Formula	Case	Method	Remark	Result
the gas-phase ion-pair formation e⁻ + GeH(OH)3 → Ge(OH)3⁺ + H⁻ + e⁻	-	B2GP-PLYP-D3(BJ)//ωB97X-D3(BJ)	not checked against measurements	thermochemical threshold Eth(0 K) 10.60 eV
wurtzite GaN with Zn on 16.7% of the cation sites and Ti on 16.7% of the cation sites	stress-free, one quasi-random Ga32Zn8Ti8N48 cell, uniform polarization reversal through the layered hexagonal structure	LDA	the same calculation in r2SCAN+rVV10 missed its lab check; real films switch at far lower fields	Ec (intrinsic, max. path slope, forward) 27.1 MV/cm; intrinsic Ec from the steepest slope of the path (backward) 27.8 MV/cm